crystal  space group  system  method  result
Tl2TeO3  P3  -  r2SCAN, averaged at 300 K  direction-averaged hole mass 0.64 m0
K₂Na₂Se₃S₃  P2₁  -  r2SCAN, of the electrons alone, at long wavelengths  birefringence 0.803; refractive index 2.330
HfCoH₃  Cmcm  -  r²SCAN  magnetic moment 0.00 μ_B/atom
WReAl  P4mm  -  r²SCAN  V/N 14.9 Å^3/atom
Lu₃Th  Pm3̄m  -  r²SCAN  V/N 30.0 Å^3/atom
ZnBeSe₂  Cm  -  r²SCAN  me* 0.20 m0
Ca2ScSbO6  P21/c  -  r²SCAN  V/N 12.2 Å^3/atom
PaAsO  P4/nmm  -  anisotropic Eliashberg theory in PBEsol  superconducting transition temperature from anisotropic Eliashberg theory 0.0 K
LiBaVO4  I-4  -  HSE  theoretical Eg 5.54 eV
LiPaP₂  P2₁/c  -  r2SCAN+rVV10  static k value 46.2
SrAl2O4  P21  -  r²SCAN  electronic dielectric constant 2.75; wavenumber of the lowest optical phonon at the Γ point 71 cm⁻¹; wavenumber of the highest vibrational mode at the Brillouin zone center with TO–LO splitting 938 cm⁻¹; mean polar phonon frequency 126 cm⁻¹
BaSrBiTaO6  Pc  -  HSE  theoretical minimum direct energy gap 3.99 eV; theoretical E_gap with SO coupling 3.20 eV; theoretical density 7.72 g/cm3; signed distance to the hull of all other phases (positive above) 46 meV atom⁻¹
Rb₂ZrTe₂Se  Cmc2₁  -  r2SCAN+rVV10  V/N 40.1 Å^3/atom
Ge₂SiO₆  C2  -  r²SCAN  theoretical Eg 4.82 eV
SrMo₂N₂  R3̄m  -  GGA-PBEsol  ωln 18.4 meV; London penetration depth λL in the clean limit 64 nm; clean-limit coherence length 34 nm; superconducting gap variation over the Fermi surface 29 %; λ × mean-squared phonon energy 858 meV²
LuSBr  Pmmn  -  HSE  theoretical minimum direct energy gap 3.90 eV
Ge₄Te₃I₂  Cm  -  r²SCAN  effective hole mass mh* along the direction of largest mass 2.01 m0; valence-band DOS effective mass 0.56 m0; separation ΔE between the top valence band and the next lower band at the hole band edge 0.47 eV; smallest energy separation to the next band among states near the valence band maximum 0.26 eV; mean valence-band hole mass parallel to the layers 0.22 m0
ZrMoC₂  P6₃/mmc  -  PBEsol, at 300 K with vibrations  atomic volume at 300 K with phonon contributions (PBEsol) 11.27 Å^3/atom
Ti₂Pd₂In  P4/mbm  -  r²SCAN  V/N 16.9 Å^3/atom
LiZnGa  P6₃/mmc  -  r²SCAN  hyperbolic bandwidth 0.00 eV; chroma √(a*² + b*²) 3; color coordinate L* 85; a* 1; yellowness (b*) -2; smallest eigenvalue of the plasma frequency tensor 6.39 eV
ordered Na₀.₂Li₀.₈I  Cmc2₁  -  r2SCAN+rVV10  V/N 34.0 Å^3/atom
ZnAlSbTe  Pmn2₁  -  r2SCAN+rVV10  E_f -0.38 eV atom⁻¹
ordered Zr₀.₅Ti₀.₅O₂  Pc  -  r²SCAN  V/N 10.8 Å^3/atom
Ca₇NiGe  P6̄m2  wavelength: 633, thickness: 10  GGA-PBEsol  a* -1; yellowness (b*) 9; chroma √(a*² + b*²) 9; solar absorptivity of a planar surface 31 %; luminous transmittance in daylight (10 nm film) 60 %; hyperbolic bandwidth 0.00 eV
half-Heusler LiCdSb  -  -  r2SCAN+rVV10  theoretical density 5.45 g/cm3; signed distance to the hull of all other phases (positive above) -52 meV atom⁻¹; energy of cohesion 2.37 eV atom⁻¹
Y₅PdTe₄  Cmcm  -  r²SCAN  hyperbolic bandwidth 0.00 eV; chroma √(a*² + b*²) 7; color coordinate L* 58; a* 7; yellowness (b*) 2; smallest eigenvalue of the plasma frequency tensor 1.22 eV
LiGaGe  P6₃mc  -  r²SCAN  LSPR quality factor −ε′/ε″ (λ = 250 nm) 1.08; R at 250 nm 68 %; luminous transmittance in daylight (10 nm film) 13 %; reflectance difference between polarizations at 250 nm 9 points
Zn₄TiSnO₈  Pmc2₁  -  at 0 K, r2SCAN  maximum rij^S 20.51 pm/V; n³r^S in the optimum orientation 201.5 pm/V; max. n³r^S/ε (ε parallel to the field) 7.04 pm/V
Li₂MgTl  Fm3̄m  -  r²SCAN  theoretical Eg 0.00 eV
BaBi₃Po₆  R3̄m  -  r2SCAN+rVV10  V/N 38.2 Å^3/atom
MgBe₂As₂  P3̄m1  -  r²SCAN  magnetic moment 0.00 μ_B/atom
KNaAl₂Te₄  I422  temperature: 300  PET-OMAD, anharmonic (SCPH), on a structure that the potential relaxed and DFT didn't  lowest static phonon frequency in the supercell at 300 K (SCPH, machine-learned potential) 26 cm⁻¹; lowest static phonon frequency among unit-cell-doubling modes at 300 K from SCPH using a machine-learning interatomic potential 30 cm⁻¹; static frequency of the lowest-lying zone-centre optic mode, provided it is polar, at 300 K by SCPH with a machine-learning interatomic potential 50 cm⁻¹; σ^A (300 K, SCPH, MLIP, incl. zero-point motion) 0.26; SCPH phonon free energy at 300 K using a machine learning interatomic potential -49.0 meV atom⁻¹; temperature above which the structure is dynamically stable by SCPH with a machine-learning interatomic potential 0.0 K